Ni6MnAs (P4/mmm) by r²SCAN => elongation of the equilibrium shape 1.08, flatness of the equilibrium shape 1, share of the equilibrium shape on its main form of face 51 %, mean surface energy of the equilibrium shape 1.854 J/m², formation energy of a 5 nm particle 0.001 eV per atom, sphericity of the equilibrium shape 0.94
tellurantimony (Sb2Te3) by r²SCAN+D4 => elongation of the equilibrium shape 1, flatness of the equilibrium shape 2.29, share of the equilibrium shape on its main form of face 46 %, mean surface energy of the equilibrium shape 0.24 J/m², formation energy of a 5 nm particle -0.061 eV per atom, sphericity of the equilibrium shape 0.84
Hf5Si3N (P6_3/mcm) by r²SCAN => elongation of the equilibrium shape 1, flatness of the equilibrium shape 1.12, share of the equilibrium shape on its main form of face 47 %, mean surface energy of the equilibrium shape 2.13 J/m², formation energy of a 5 nm particle -0.831 eV per atom, sphericity of the equilibrium shape 0.96
GaZn3Li (Cmcm) by r²SCAN+rVV10 => elongation of the equilibrium shape 1.1, flatness of the equilibrium shape 1.284, share of the equilibrium shape on its main form of face 30 %, mean surface energy of the equilibrium shape 0.97 J/m², formation energy of a 5 nm particle 0.000 eV per atom, sphericity of the equilibrium shape 0.93
Fe4Ni (Fmmm) by r²SCAN => elongation of the equilibrium shape 1.006, flatness of the equilibrium shape 1, share of the equilibrium shape on its main form of face 24 %, mean surface energy of the equilibrium shape 2.47 J/m², formation energy of a 5 nm particle 0.199 eV per atom, sphericity of the equilibrium shape 0.97
Mn5Si3-type Ti5Si3 by r²SCAN => elongation of the equilibrium shape 1, flatness of the equilibrium shape 1.154, share of the equilibrium shape on its main form of face 33 %, mean surface energy of the equilibrium shape 2.27 J/m², formation energy of a 5 nm particle -0.533 eV per atom, sphericity of the equilibrium shape 0.97
Fe2Lu2Ge2C (C2/m) by r²SCAN => elongation of the equilibrium shape 1.13, flatness of the equilibrium shape 1.21, share of the equilibrium shape on its main form of face 29 %, mean surface energy of the equilibrium shape 1.46 J/m², formation energy of a 5 nm particle -0.356 eV per atom, sphericity of the equilibrium shape 0.90
Sn5SbTe4 (I4/mmm) by r²SCAN+rVV10 => elongation of the equilibrium shape 1, flatness of the equilibrium shape 1.13, share of the equilibrium shape on its main form of face 26 %, mean surface energy of the equilibrium shape 0.385 J/m², formation energy of a 5 nm particle -0.118 eV per atom, sphericity of the equilibrium shape 0.93
Sr6ScGa(BO3)6 (R-3) by r²SCAN => elongation of the equilibrium shape 1.18, flatness of the equilibrium shape 1, share of the equilibrium shape on its main form of face 24 %, mean surface energy of the equilibrium shape 1.07 J/m², formation energy of a 5 nm particle -2.944 eV per atom, sphericity of the equilibrium shape 0.95
PdSe (P4_2/m) by r²SCAN => elongation of the equilibrium shape 1.07, flatness of the equilibrium shape 1, share of the equilibrium shape on its main form of face 24 %, mean surface energy of the equilibrium shape 0.76 J/m², formation energy of a 5 nm particle -0.272 eV per atom, sphericity of the equilibrium shape 0.97
Ta5Ge3 (I4/mcm) by r²SCAN => elongation of the equilibrium shape 1.03, flatness of the equilibrium shape 1, share of the equilibrium shape on its main form of face 39 %, mean surface energy of the equilibrium shape 2.074 J/m², formation energy of a 5 nm particle -0.149 eV per atom, sphericity of the equilibrium shape 0.95
LiSc3Te4 (I4/mmm) by r²SCAN => elongation of the equilibrium shape 1, flatness of the equilibrium shape 1.025, mean surface energy of the equilibrium shape 0.35 J/m², formation energy of a 5 nm particle -1.248 eV per atom, sphericity of the equilibrium shape 0.81